DFT results

| formula | symmetry | theory | calculated density [g/cm3] | energy above the lowest-energy combination of other phases [meV per atom] | E_coh [eV/atom] | total DOS at the Fermi energy [per eV per atom] |
|---|---|---|---|---|---|---|
| Nb4ScSe8 | P63/mmc | r²SCAN+rVV10 | 6.21 | -13 | 5.33 | 0.33 |